- AgCl (space group P63mc): MACE-MPA-0 (machine-learned potential) relative energy (rocksalt phase = 0) -25.28 meV/atom